{"compound": "CoMoO6Se", "space_group": "P2_12_12, #18", "method": "r²SCAN+U+rVV10", "remark": "has imaginary modes; without LO-TO splitting", "highest-frequency Γ mode without LO–TO splitting [cm-1]": 996}